Computed values

| Compound | Space group | System | Method | Remark | Result |
|---|---|---|---|---|---|
| TiNbCuRuAl4 | P-4m2 | +3% uniaxial strain along [100], other dimensions held | PET-OMAD-S (machine-learned potential) | - | energy relative to the unstrained cell 6.248 meV/atom; uniaxial stress, positive in tension 3.958 GPa |
| lead monoxide | - | 2D form, uniaxial ΔL/L0 = +1.5% along the in-plane direction orthogonal to a shortest lattice vector | MACE-MPA-0 (machine-learned potential) | - | energy relative to the unstrained cell 0.046 meV/atom; uniaxial stress, positive in tension 0.029 N/m |
| ordered Ge₀.₂₅Si₀.₇₅C | P3m1 | (0001) plane strained biaxially by -0.5% | DFT (LDA) | - | energy relative to the unstrained cell 1.021 meV/atom; mean in-plane stress, positive in tension -3.019 GPa |
| Te₂GeO₆ | P2₁/c | under uniaxial strain of +2% in the [001] direction | DFT-PBEsol | - | energy relative to the unstrained cell 0.516 meV/atom; uniaxial stress, positive in tension 0.682 GPa |
| ordered NiGe₀.₆₂₅Si₀.₃₇₅ | Pm | under +3% shear between [100] and [010] | SevenNet-0 (machine-learned potential) | - | energy relative to the unstrained cell 2.307 meV/atom; shear stress 1.902 GPa |
| ordered Si₀.₅Sn₀.₅ | C2/c | (001) plane strained biaxially by +0.5% | GFN1-xTB (tight binding) | - | energy relative to the unstrained cell 0.338 meV/atom; mean in-plane stress, positive in tension 0.422 GPa |
| 2H-WSSe | P63mc | +3.6% shear strain between [0001] and [11-20] | PBE+D3(BJ) | - | energy relative to the unstrained cell 1.662 meV/atom; shear stress 0.767 GPa |
| thallium gallium telluride | I4/mcm | under uniaxial strain of -3% in the [001] direction | DFT-PBEsol | - | energy relative to the unstrained cell 5.212 meV/atom; uniaxial stress, positive in tension -1.854 GPa |
| SnGeSSe₃ | P3m1 | (0001) biaxial strain, ε∥ = -2.4%, ε⊥ = 0 | PBE+D3(BJ) | - | energy relative to the unstrained cell 13.67 meV/atom; mean in-plane stress, positive in tension -4.029 GPa |
| cubic perovskite cesium cadmium fluoride | - | (111) plane strained biaxially by +3% | DFT-PBE | - | energy relative to the unstrained cell 8.204 meV/atom; mean in-plane stress, positive in tension 2.295 GPa |
| Si₇C₃ | R3m | (0001) plane strained biaxially by +1.5% | MEAM (force field) | - | energy relative to the unstrained cell 5.141 meV/atom; mean in-plane stress, positive in tension 3.911 GPa |
| ordered Ge₀.₆₂₅Si₀.₃₇₅ | Pmm2 | under uniaxial strain of -1.5% in the [100] direction | MACE-MPA-0 (machine-learned potential) | - | energy relative to the unstrained cell 1.813 meV/atom; uniaxial stress, positive in tension -1.760 GPa |
| TaSnS2Se2 | - | sheet, -0.8% biaxial strain in its plane | SevenNet-l3i5 (machine-learned potential) | - | energy relative to the unstrained cell 0.909 meV/atom; mean in-plane stress, positive in tension -0.463 N/m |
| γ-nickel(II) orthosilicate | - | (111) biaxial strain, ε∥ = +2.4%, ε⊥ = 0 | DFT-PBEsol | doubtful | energy relative to the unstrained cell 14.98 meV/atom |
| Ni₅PtFe₆ | P4/mmm | uniaxial strain ∥ [110]: +1.6%, transverse dimensions constant | PET-OMat-S (machine-learned potential) | - | energy relative to the unstrained cell 1.973 meV/atom; uniaxial stress, positive in tension 3.461 GPa |
| Ge₅Si | P3̄m1 | (0001) biaxial strain, ε∥ = -3%, ε⊥ = 0 | DFT-r2SCAN | - | energy relative to the unstrained cell 28.86 meV/atom; mean in-plane stress, positive in tension -7.128 GPa |
| V₂STe₂ | P3m1 | (0001) biaxial strain, ε∥ = -3.6%, ε⊥ = 0 | MACE-MPA-0 (machine-learned potential) | - | energy relative to the unstrained cell 23.31 meV/atom; mean in-plane stress, positive in tension -4.490 GPa |
| eta2-CuAl | C2/m | under uniaxial strain of +1.2% in the [001] direction | PET-MAD-S 1.6 (machine-learned potential) | - | energy relative to the unstrained cell 0.933 meV/atom; uniaxial stress, positive in tension 1.805 GPa |
| Sn5Ge11 | Pm | +1.6% biaxial strain in the (001) plane | PET-OMat-S (machine-learned potential) | - | energy relative to the unstrained cell 4.671 meV/atom; mean in-plane stress, positive in tension 1.643 GPa |
| h-boron nitride | - | (0001) plane strained biaxially by +2% | DFT (LDA) | - | energy relative to the unstrained cell 23.29 meV/atom; mean in-plane stress, positive in tension 20.81 GPa |
| BaSrTi2O6 | R3m | -1% biaxial strain in the (0001) plane | PBEsol+SOC | - | energy relative to the unstrained cell 2.902 meV/atom; mean in-plane stress, positive in tension -3.755 GPa |
| VBi₂AsO₈ | I4̄ | (110) plane strained biaxially by +0.8% | DFT-PBE | - | energy relative to the unstrained cell 0.842 meV/atom; mean in-plane stress, positive in tension 1.392 GPa |
| AuPd | R3̄m | (101̄0) plane strained biaxially by -1% | EAM (force field) | - | energy relative to the unstrained cell 1.809 meV/atom; mean in-plane stress, positive in tension -1.840 GPa |
| calcite-type scandium borate | - | (0001) plane strained biaxially by +1.2% | DFT (LDA) | - | energy relative to the unstrained cell 3.178 meV/atom; mean in-plane stress, positive in tension 4.374 GPa |